{"formula": "a-Zn₀.₆₆In₀.₃₄O₁.₁₇", "xc": "r²SCAN+rVV10", "remark": "a learned potential made the glass", "material density [g/cm3]": 6.092, "modulus of elasticity in tension [GPa]": 94.6, "average coordination number of the cations": 4.61, "average bond length d_avg [angstrom]": 2.053, "energy of formation ΔEf [eV atom⁻¹]": -1.62}
{"formula": "a-SiO₂-SrO-La₂O₃ (20 mol% SrO and 5.3 mol% La₂O₃, balance SiO₂)", "xc": "r²SCAN with HSE06's shift", "remark": "a learned potential made the glass", "n (λ = 633 nm)": 1.612}
{"formula": "a-In₂O₃-SnO₂-WO₃ (37 mol% In₂O₃ and 23.3 mol% WO₃, balance SnO₂)", "xc": "r²SCAN+rVV10", "remark": "a learned potential made the glass", "material density [g/cm3]": 6.816, "modulus of elasticity in tension [GPa]": 103, "average coordination number of the cations": 5.68, "average bond length d_avg [angstrom]": 2.077, "energy of formation ΔEf [eV atom⁻¹]": -1.88}
{"formula": "amorphous La₂O₃-doped SiO₂ (17.6 mol% La₂O₃)", "xc": "r2SCAN", "remark": "a learned potential made the glass", "per-atom formation energy [eV atom⁻¹]": -3.16}
{"formula": "a-Si₀.₈₃B₀.₁₇O₁.₂₅N₀.₄₄", "xc": "r²SCAN+rVV10", "remark": "a learned potential made the glass", "material density [g/cm3]": 2.462, "modulus of elasticity in tension [GPa]": 106, "average coordination number of the cations": 3.81, "average bond length d_avg [angstrom]": 1.627, "energy of formation ΔEf [eV atom⁻¹]": -2.32}
{"formula": "a-SiO₂-Na₂O-B₂O₃ (19 mol% Na₂O and 17 mol% B₂O₃, balance SiO₂)", "xc": "r2SCAN", "remark": "a learned potential made the glass", "static dielectric constant": 4.82}
{"formula": "a-In₂O₃-ZnO-Ga₂O₃-SiO₂ (22.4 mol% In₂O₃, 19 mol% SiO₂ and 13.6 mol% Ga₂O₃, balance ZnO)", "xc": "r²SCAN with HSE06's shift", "remark": "a learned potential made the glass", "n (λ = 633 nm)": 1.944}
{"formula": "a-Ta₂O₅-ZnO-TiO₂-WO₃ (28.9 mol% TiO₂, 25.8 mol% Ta₂O₅ and 15.1 mol% WO₃, balance ZnO)", "xc": "r²SCAN+rVV10", "remark": "a learned potential made the glass", "material density [g/cm3]": 6.367, "modulus of elasticity in tension [GPa]": 89.4, "average coordination number of the cations": 5.30, "average bond length d_avg [angstrom]": 1.951, "energy of formation ΔEf [eV atom⁻¹]": -2.73}
{"formula": "amorphous Ge37As21Se42", "xc": "r²SCAN+rVV10", "remark": "a learned potential made the glass", "material density [g/cm3]": 4.667, "modulus of elasticity in tension [GPa]": 28.4, "mean coordination": 2.95, "average bond length d_avg [angstrom]": 2.441, "energy of formation ΔEf [eV atom⁻¹]": -0.0812}
{"formula": "a-Ge₄₉Te₃₃Se₁₈", "xc": "r²SCAN with HSE06's shift", "remark": "a learned potential made the glass; this method failed a lab check: Tauc gap, between like materials", "calculated Tauc optical gap [eV]": 0.487}
{"formula": "a-Si₀.₈₉Sr₀.₁₁O₁.₅₇N₀.₂₁", "xc": "r2SCAN", "remark": "a learned potential made the glass", "per-atom formation energy [eV atom⁻¹]": -2.681}
{"formula": "a-Ta₂O₅-SiO₂-Al₂O₃ (38.7 mol% SiO₂ and 18.5 mol% Al₂O₃, balance Ta₂O₅)", "xc": "r2SCAN", "remark": "a learned potential made the glass", "static dielectric constant": 11.2}
{"formula": "a-Ta₂O₅-HfO₂ (42.9 mol% Ta₂O₅, balance HfO₂)", "xc": "r2SCAN", "remark": "a learned potential made the glass", "static dielectric constant": 19.3}
{"formula": "a-Hf₀.₆Al₀.₂Zr₀.₁₄Si₀.₀₆O₀.₇₈N₀.₇₅", "xc": "r2SCAN", "remark": "a learned potential made the glass", "static dielectric constant": 21.0}
{"formula": "amorphous Hf48Sc36La16 oxide", "xc": "r²SCAN+rVV10", "remark": "a learned potential made the glass", "material density [g/cm3]": 7.153, "modulus of elasticity in tension [GPa]": 127, "average coordination number of the cations": 6.26, "average bond length d_avg [angstrom]": 2.174, "energy of formation ΔEf [eV atom⁻¹]": -3.77}
{"formula": "amorphous Ti61Al39 oxide", "xc": "r2SCAN", "remark": "a learned potential made the glass", "static dielectric constant": 21.8}